Simulation summary

At the harmonic transition-state theory on optB88-vdW//rev-vdW-DF2 level, Al(C2H5)2I* → Al(C2H5)2* + I* on Al/Cu-terminated θ-CuAl2(101) (remark: the same calculation in rev-vdW-DF2 missed its lab check on barriers; no saddle was found on the path) shows a log10 of the backward rate constant in site⁻¹ s⁻¹ at 300 °C and unit coverages of 13.1 and a log10 of the probability of reaction per surface impingement from the gas at 300 °C of 0.0.
According to TASK, N_O near the SiO2/GaN polar-face interfaces (1.2 Å into the amorphous SiO2 from interface 2, the N face, (000-1), of GaN against SiO2, at a site bonded to 2 Si) (remark: one site in one model; shallow levels aren't counted; includes a wider rearrangement of the stack) has a q(E_F = E_VBM), GaN of 2 e and a stable charge state for the Fermi level at the GaN conduction band minimum of -1 e.
At the rev-vdW-DF2 level, Si3H8* → SiH3SiHSiH3* + H* on Co/Si-terminated CoSi(100) with 3.4 preadsorbed CO per nm² (1.17 nm² cell) (remark: this method missed its lab check on clean surfaces' barriers; it may split as it lands; the barrier may be too low, as DFT didn't follow the whole path) shows a forward activation barrier from the adsorbed reactant of 0.14 eV.
At the PBE0-D3(BJ)/SMD//B3LYP-D4 level, the aqueous oxidation of the Si-H bond of SiH(SiH3)2-H (a cluster model of silicon) by H2O2 with HF (3 further explicit waters, etchant at 1 mol/L, its parts already together, one-step oxidation) (remark: this method missed its lab check) shows a Δ‡G at 25 °C (greatest increase from the reactants or any preceding local minimum) of 130.7 kJ mol⁻¹ and a per-bond log10 TST rate (rate in s⁻¹) for 1 M preassociated etchant at T = 25 °C of -10.1.
At the binary-encounter-Bethe (BEB) theory on G0W0 levels//ωB97X-D3(BJ) level, gaseous BCl(PH3) (name: chloro(phosphine)boron) (remark: not checked against measurements; a ground state's spin is unsure) shows a total ionisation cross section σ_ion for 70 eV electrons of 10.6 Å², a total ionisation cross section σ_ion for 100 eV electrons of 9.95 Å², a total ionisation cross section σ_ion for 200 eV electrons of 7.44 Å², a total ionisation cross section σ_ion for 500 eV electrons of 4.16 Å² and a total ionisation cross section σ_ion for 1000 eV electrons of 2.47 Å².
At the G0W0@ωB97X-D3(BJ)//ωB97X-D3(BJ) level, gaseous Hf(NH2)(NMe2)2 (name: amidobis(dimethylamido)hafnium) (remark: not checked against measurements) shows an electron binding energy of occupied level 13, numbered downward from the highest with degenerate levels taken together of 15.4 eV, an electron binding energy of occupied level 14, numbered downward from the highest with degenerate levels taken together of 15.8 eV, an electron binding energy of occupied level 15, numbered downward from the highest with degenerate levels taken together of 15.9 eV, an electron binding energy of occupied level 16, numbered downward from the highest with degenerate levels taken together of 19.8 eV, an electron binding energy of occupied level 17, numbered downward from the highest with degenerate levels taken together of 22.8 eV and an electron binding energy of occupied level 18, numbered downward from the highest with degenerate levels taken together of 25.3 eV.
According to r2SCAN+rVV10, monoclinic (P21/c) HfO2 with La on 9.38% of the cation sites and V on 9.38% of the cation sites (stress-free, one quasi-random Hf26La3V3O64 cell) has a Q_Bader(La), mean of 2.14 e, a Q_Bader(Hf), mean of 2.72 e, a Q_Bader(V), mean of 2.36 e and a Q_Bader(O), mean of -1.31 e.
At the PBEsol on HSE06 geometries level, Te_O in monoclinic O2Zr (charge -1, spin 1/2, on the O site with 3 Zr at a mean 2.09 Å, about C1 symmetry, nucleus: Zr with 7 O at 2.04 to 2.30 Å, 3.07 Å from the atom with the most spin) shows an integrated spin magnetization in the atom's Voronoi volume of 0.162 electrons.
According to rev-vdW-DF2, the Pt adatom on single-layer 1T-ZrS2 (remark: the same calculation in r2SCAN+rVV10 missed its lab check on metal adatoms) has an atomic adsorption energy with respect to the isolated atom (negative means binding) of -4.950 eV.
According to optB88-vdW//rev-vdW-DF2, the reaction Ni(tmeda)* → Ni* + tmeda* on Al-terminated NiAl(100) (tmeda: tetramethylethylenediamine) (remark: the same calculation in rev-vdW-DF2 missed its lab check) has a forward activation barrier from the adsorbed reactant of 0.78 eV.
According to r2SCAN+rVV10//rev-vdW-DF2, N2O(ads) → N2(ads) + O(ads) on acetylacetonate-covered Ru(0001) (2.5 ligands/nm²) (1.59 nm² cell, acac: acetylacetonate) (remark: the same calculation in rev-vdW-DF2 missed its lab check on clean surfaces' barriers; the clean surface's value is doubtful; the clean surface's cell may differ in width) has an E_TS(covered) − E_TS(clean), both relative to the gas phase of -0.05 eV.
At the rev-vdW-DF2 level, adsorbed CHCCH on Hf/N-terminated HfN(100) (remark: this method missed its lab check) shows a formation energy ΔE_f with respect to gaseous CH4 and H2 of 3.89 eV.
At the DFT (r2SCAN) level, an O atom (bonded to 3 In and 1 Ga at 1.93 to 2.24 Å) in amorphous InGaZnO_x (In/Ga/Zn molar ratio 4/1/1) (defect-free, quenched sample 5) (remark: such values missed their lab check; a learned potential made the glass; the sign means little, as η is near 1) shows an oxygen-17 quadrupolar coupling C_Q of 1.80 MHz and an electric-field-gradient (EFG) asymmetry η of 0.93.
At the binary-encounter-Bethe (BEB) theory on Hartree-Fock orbitals with an ωB97M-V threshold level, gaseous ScH(NMe2)2 (name: bis(dimethylamido)hydridoscandium) (remark: not checked against measurements) shows a total ionisation cross section σ_ion for 8 eV electrons of 0.000495 Å², a total ionisation cross section σ_ion for 10 eV electrons of 0.508 Å², a total ionisation cross section σ_ion for 12 eV electrons of 1.50 Å², a total ionisation cross section σ_ion for 15 eV electrons of 3.46 Å², a total ionisation cross section σ_ion for 20 eV electrons of 7.64 Å² and a total ionisation cross section σ_ion for 30 eV electrons of 13.7 Å².
At the optB88-vdW//rev-vdW-DF2 level, the splitting of surface-bound SiH3N(CH3)2 into adsorbed SiH2N(CH3)2 and one hydrogen adatom on the silicon-terminated (112) face of tetragonal WSi2 precovered with 8.0 chlorine atoms per square nanometer (1.24 nm² cell) (remark: the same calculation in rev-vdW-DF2 missed its lab check on clean surfaces' barriers; the surface itself rearranges; the layer has a lower arrangement that the search missed; may include a further rebuilding of the surface) shows a forward activation barrier from the adsorbed reactant of 1.63 eV.
According to DFT (r2SCAN), the V_O–Al_Y pair in cubic O3Y2 (space group Ia-3) (charge +1, C1 symmetry, local vibrational mode: the only one, mainly a stretch of O-Al) (remark: its lab check passed, but had no case like this; may lie within the host's longitudinal optical band) has a harmonic isotopic shift on replacing ¹⁶O with ¹⁸O at a site 1.83 Å from the defect's Al of -7.6 cm-1.
At the HISS level, H at a regular Si–Si bond near the interface of SiO2 on Si0.75Ge0.25(001) held at the Si lattice constant by strain (1.5 Å into the Si0.75Ge0.25 from interface 1) (remark: one site in one model; the passivant doesn't stay bonded at the defect; the defect moves or rebonds away from this site; the same calculation in HSE06 missed its lab check) shows a +1/0 trap level above the Si0.75Ge0.25 valence band edge of 0.17 eV and a 0/-1 trap level above the Si0.75Ge0.25 valence band edge of 1.07 eV.
At the DFT (r2SCAN) level, an O atom (bonded to 1 Ga and 3 Zn; 3.16 Å from the defect) at an O vacancy with one H 3.7 Å away (charge -1; as H on metal; the missing O was bonded to 2 Ga and 1 Zn; the metals nearest to the vacant site are Zn at 1.4 Å, In at 1.9 Å, Zn at 2.3 Å, Ga at 3.0 Å and Zn at 3.3 Å) in amorphous InGaZnO_x (In/Ga/Zn molar ratio 1/1/2) (remark: not checked against measurements; a learned potential made the glass; metals trap two of the electrons, and in HSE06 such forms are almost never as stable as charge +1; without the cell's charged background, about 0.2 eV higher per unit of positive charge; with the core hole its sign may differ) shows an initial-state O 1s core-level binding energy shift relative to the O average in the defect-free film of -0.04 eV and an initial-state O 1s core-level shift (CLS) from the same atom's binding energy in the pristine structure of -0.33 eV.
According to optB88-vdW on rev-vdW-DF2 geometries, an ordered monolayer of the carboxylic acid C5H10O2 (R-COOH → RCOO* + ½ H2, R = butyl) on bare CoSi2(111), ending in a Si-Co-Si trilayer (remark: not checked against measurements; a small difference, which magnifies errors) has a grafting energy per additional molecule between grafting densities of 3.28 and 4.10 nm⁻² (negative = favourable) of -2.4 eV.
According to PBE0-D3(BJ) on r2SCAN+rVV10 geometries, the reaction Na-O + NH3 → Na-NH2 + H-O of one molecule with one Na-O bond in Na2Si2O5 in non-crystalline form (at one 2.33 Å bond picked as typical, with the attacked Na bonded to 5 O, and the leaving O to 1 Si and 3 Na at angles of 94°, 101° and 113° to the bond) (remark: the same calculation in r2SCAN+rVV10 missed its lab check on reaction energies; a learned potential made the glass; other bonds change too; the search is unsure in glasses with a metal; the attacked bond doesn't fully break) has a reaction energy relative to the gas-phase molecule and the pristine glass (negative = exothermic) of 1.65 eV.
According to LAK on r2SCAN geometries, an O atom (bonded to 2 In and 2 Zn; 3.45 Å from the defect) at interstitial H (charge +1; as a hydroxyl; nearest metals In at 2.7 Å, In at 2.8 Å, Zn at 2.8 Å, In at 2.9 Å and In at 3.1 Å) in a-In-Zn-O (cation ratio In:Zn = 2:1) (remark: such values missed their lab check; a learned potential made the glass) has an oxygen-17 quadrupolar coupling C_Q of -1.06 MHz.
According to r2SCAN+rVV10, cation-codoped polar orthorhombic Hf0.5Zr0.5O2 containing Ba (6.25% of cation sites) and W (6.25% of cation sites) (stress-free, one quasi-random Hf14Zr14Ba2W2O64 cell) (remark: not checked against measurements) has an a of 5.313 Å, a b of 5.098 Å and a lattice constant c of 5.124 Å.
At the r2SCAN on HSE06 geometries level, Rh_Ti in tetragonal O3SrTi (charge +1, spin 1, about C1 symmetry, nucleus: Rh with 6 O at 1.86 to 1.99 Å, part of the defect and with the most spin) (remark: transition-metal guests' couplings missed their lab check; some of the distortion may be the host's own; the orbital term is left out, and may be large) shows a Fermi contact hyperfine coupling of ¹⁰³Rh of 34.3 MHz and an anisotropic ¹⁰³Rh hyperfine constant b (A∥ = a + 2b) of -9.29 MHz.
According to PBEsol on r2SCAN geometries, an Bi atom dissolved interstitially in amorphous Ta36Si14N50 (relaxed from the largest voids, mean over sites) (remark: the same calculation in r2SCAN missed its lab check; a learned potential made the glass; some hops end in hardly any well; the glass settled further at some sites; an estimate, as the glass settled further at some sites; other atoms move most in some hops; single hops understate the barrier to diffusion) has a solution energy at the transition state of the lowest-barrier hop (bulk Bi reference) of 3.93 eV.